DFT results

| Crystal | Space group | Functional | ε<sub>1</sub> at 633 nm | Absorptive part ε<sub>2</sub> of the complex permittivity for 633 nm light |
|---|---|---|---|---|
| Y4SbTe2S | P2/m | r2SCAN+rVV10 | 2.1 | 6.7 |